{"formula": "junction between CdₓMg₁₋ₓSe (x = 0.5625) and MgSe₁₋ₓTeₓ (x = 0.5) on GaSb(001)", "xc": "HSE06 with spin–orbit coupling", "electron barrier from the first layer into the second [eV]": 1.01, "hole barrier from the first layer into the second [eV]": -0.298, "calculated first layer's gap [eV]": 2.17, "calculated second layer's gap [eV]": 2.87}